Calculations on a 2D form of tin(IV) selenide (SnSe2) (parallel-stacked bilayer with Se directly above non-interfacial Se) with PBE+D3(BJ) yield a lattice constant a of 3.834 Å, a mean distance to the nearest neighbour of 2.730 Å, a height between the outermost atoms of 9.205 Å and a spacing of the two layers' centres of 6.009 Å.
Calculations on a sheet of Zn2PBr with PBE+D3(BJ) yield a lattice constant a of 3.980 Å, a mean distance to the nearest neighbour of 2.366 Å and a height between the outermost atoms of 3.632 Å.
With DFT-PBE, we obtain for H7OZr4 in P-43m a lattice constant a of 4.871 Å, a density of 5.574 g/cm³, a mean distance to the nearest neighbour of 2.107 Å and a mean distance from Zr to its 8 nearest neighbours of 2.109 Å.
With rev-vdW-DF2, we obtain for a sheet of CoI2 (two layers, parallel, I over I) a lattice constant a of 3.828 Å, a mean distance to the nearest neighbour of 2.647 Å, a height between the outermost atoms of 9.833 Å and a spacing of the two layers' centres of 6.919 Å.
Calculations on a 2D form of indium(II) telluride (InTe) (bilayer, 0° twist, Te atop Te) with PBE+D3(BJ) yield a lattice constant a of 4.299 Å, a mean distance to the nearest neighbour of 2.822 Å, a height between the outermost atoms of 15.27 Å and a spacing of the two layers' centres of 9.651 Å.
Calculations on a sheet of MoTe2 (two layers, parallel, Te over Te) with rev-vdW-DF2 yield a lattice constant a of 3.529 Å, a mean distance to the nearest neighbour of 2.729 Å, a height between the outermost atoms of 11.43 Å and a spacing of the two layers' centres of 7.802 Å.
With DFT-PBEsol, we obtain for chalcopyrite silver aluminum disulfide in I-42d a lattice constant a of 5.627 Å, a lattice constant c of 10.45 Å, a density of 3.995 g/cm³, a mean distance to the nearest neighbour of 2.324 Å and a mean distance from S to its 4 nearest neighbours of 2.386 Å. As measured, it has a = 5.707, c = 10.28 Å (chalcopyrite, 298 K) and a density of 3.94 g/cm³ (chalcopyrite).
Calculations on magnesium metagermanate (MgGeO3) in Cm with DFT-PBEsol yield a lattice constant a of 12.45 Å, a lattice constant b of 2.977 Å, a lattice constant c of 6.019 Å, a density of 4.448 g/cm³, a mean distance to the nearest neighbour of 1.831 Å and a β of the conventional cell of 104.0 °. As measured, MgGeO3 (ilmenite, R-3) has a density of 4.97 g/cm³.